Within PBEsol, cubic rocksalt (B1) AlN with calcium and hafnium substituting 25% and 25% of the cations, respectively (stress-free, one quasi-random Al24Ca12Hf12N48 cell) (remark: not checked against measurements) is found to have a lattice constant a of 4.430 angstrom.

Within B3LYP-D4/C-PCM with no outer waters, [Ni(C2F3O2)(H2O)5]+ in water (octahedral, triplet, ligand bound by 1 carboxyl O; ligand, in any protonation state: trifluoroacetate) is found to have an O-H bond distance (most positive H) of 0.972 angstrom, a zero-point energy of 399.0 kJ/mol and a co-ordination number of the nickel centre of 6.

Within r2SCAN+rVV10, (0001)-oriented wurtzite-type AlN between Ru(0001) electrodes at zero bias (10 cation planes thick, hcp Ru strained to fit the film, abrupt single-domain model, planes counted from the interface that the polarization points away from) (remark: not checked against measurements) is found to have a DOS at the Fermi level in cation layer 7 of 2.4e-05 per eV per cation, a DOS at the Fermi level in cation layer 8 of 0.00035 per eV per cation, a DOS at the Fermi level in cation layer 9 of 0.0034 per eV per cation and a DOS at the Fermi level in cation layer 10 of 0.0098 per eV per cation.

Within r2SCAN-D4//ωB97X-D3(BJ), the gas-phase dissociative ionization e⁻ + (SiMe2OMe)2O → (CH3)2SiOSi(CH3)2OCH3⁺ (rearranged) + OCH3 + 2 e⁻ (parent molecule: 1,3-dimethoxytetramethyldisiloxane) (remark: not checked against measurements) is found to have a thermochemical threshold at 0 K of 9.78 eV.

SiH2I2 adsorbed on Si-terminated CoSi2(111) precovered with 16.1 Si per nm² (1.12 nm² cell) was studied in optB88-vdW//rev-vdW-DF2 (remark: the same calculation in rev-vdW-DF2 missed its lab check on clean surfaces), where its adsorption energy E_ads (negative = bound) equals -0.62 eV and its ΔE_ads relative to the clean surface (positive = weaker adsorption) equals 0.01 eV.

An O atom (bonded to 3 Ga; 3.52 Å from the defect) at an O vacancy (charge +2; the missing O was bonded to 2 Ga; nearest metals Ga at 2.4 Å, Ga at 2.7 Å, Ga at 3.0 Å, Ga at 3.3 Å and Ga at 3.5 Å) in a-Ga2O3 was studied in HSE06 on r2SCAN geometries (remark: such values missed their lab check; a learned potential made the glass), where its ¹⁷O quadrupolar coupling constant C_Q equals 5.95 MHz.

Within B3LYP-D4/C-PCM, the first transition state in the aqueous cleavage of the Si-Ge bond of Si(OSiH3)2(GeH3)-GeH3 (a cluster model of SiGe under its native oxide) by water (3 further explicit waters, in pure water, direct path with no adduct; at this point: Si-O forms, Si-Ge breaks and H transfer) is found to have a Si–Ge distance to the leaving group of 3.557 angstrom, an abs(ν_imag) of 279 1/cm, a forming Si–O bond distance of 1.717 angstrom and an entering group–reaction centre–leaving group angle of 176 deg.

Within HSE06, interstitial Si (Si_i) in 4H-SiC in P63mc (4H polytype, charge -1, spin 1/2, about C1 symmetry, nucleus: Si with 4 C at 1.83 to 1.90 Å, 2.76 Å from the atom with the most spin) (remark: this charge is never the stable one) is found to have an atomic spin population (Voronoi partitioning) of 0.014 electrons, a local s-channel spin population (PAW-sphere projection) of 0.002 electrons, a p-orbital spin population in the atom's PAW sphere of 0.003 electrons and an atomic d spin population ρ_d (PAW sphere) of 0.003 electrons.

Within r2SCAN on r2SCAN+rVV10 geometries, the adsorbed product of the step OH* + EtSH → SEt* + H2O on hydroxylated m-ZrO2(-111) at a bridging OH coverage of 4.5 nm⁻² (coverage 0.75 per nm²) (remark: the product may have lower forms) is found to have a change in the vacuum energy level from the adsorbate-free to the adsorbate-covered surface of 0.05 eV.

CH2C(CH)N adsorbed on Ni/Si-terminated NiSi(010) (axes b < a < c) was studied in RPBE//rev-vdW-DF2 (remark: the same calculation in rev-vdW-DF2 missed its lab check), where its formation energy E_f with respect to gaseous CH4, NH3 and H2 equals 4.61 eV.

Within r2SCAN+rVV10, single zirconium adatom on suspended monolayer SnS2 (1T polytype) without defects (remark: not checked against measurements; assumes that the spin changes freely) is found to have a penetration barrier through the sheet from the most stable site of 3.77 eV.

a neutral Zn atom interacting with a neutral W atom in vacuum (lowest electronic state found, relative to the separate atoms) was studied in scalar-relativistic PBE0 (remark: not checked against measurements), where its V(r = 0.8 Å) equals 435.5 eV and its V(r = 0.9 Å) equals 260.8 eV.